When AsOF (space group Cc) (+1% biaxial strain in the (100) plane) is calculated with HSE06+BSE, the binding energy of the lowest direct exciton is 1.265 eV, the energy of the lowest bright exciton is 4.391 eV and the refractive index at 589 nm with excitons is 1.891.
When Hf2TiNi4Ge4 (space group Immm) is calculated with AM05, the density of states within about 0.4 eV of the Fermi level is 0.460 states/eV per atom.